At the HLE17 level, a sheet of SiAsS (space group P-1) (2 layers) shows an average electron effective mass of 0.45 m₀.
According to hybrid DFT (HSE06), C substituting for N (site 2 of 3) in Ca2MoN3 (space group P-1) (1 in 18) has a theoretical HOMO-LUMO energy gap ΔE$_{HL}$ of 1.105 eV, a total magnetization of the cell of 1 Bohr magnetons and a maximum site-projected spin moment of 0.189 Bohr magnetons.
At the DFT-PBEsol level, a (110) slab of ordered Hf$_{0.8}$Zr$_{0.2}$Co (space group P4/mmm, no. 123) (4.4 Å film) (remark: doubtful) shows a N(E) within ~0.2 eV of E$_{F}$ of 0.791 states/eV per atom and a maximum site-projected spin moment of 0.000 Bohr magnetons.
According to DFT (LDA), Ti substituting for Cu in chalcostibite copper antimony disulfide (space group Pnma, no. 62) (1 in 8) (remark: doubtful) has a total magnetization of the cell of 0.078 Bohr magnetons and a maximum site-projected spin moment of 0.062 Bohr magnetons.
At the vdW-DF2 level, the (100) surface of NdRh2B2C (space group I4/mmm) (5.7 Å film) shows a N(E) within ~0.2 eV of E$_{F}$ of 0.957 states/eV per atom, an electron spin polarization in an energy window around E$_{F}$ of 65.14 % and a maximum site-projected spin moment of 3.156 Bohr magnetons.
According to r2SCAN+rVV10, Cu substituting for Pd (12-fold site) in yttrium palladium silicide (YPd$_{5}$Si) (space group P4/mmm, no. 123) (1 in 20) has a N(E) within ~0.4 eV of E$_{F}$ of 0.178 states/eV per atom.
According to DFT (r2SCAN), a neutral Sr-site vacancy (site 5 of 7) in ordered Ba$_{0.0625}$Sr$_{0.9375}$ (space group P4/mmm, no. 123) (32-atom cell) has a N(E) within ~0.4 eV of E$_{F}$ of 1.290 states/eV per atom.
According to hybrid DFT (HSE06), a (100) slab of Au$_{2}$PdSn intermetallic (space group I$\bar{4}$m2, no. 119) (6.1 Å film) (remark: doubtful) has a N(E) within ~0.2 eV of E$_{F}$ of 0.320 states/eV per atom.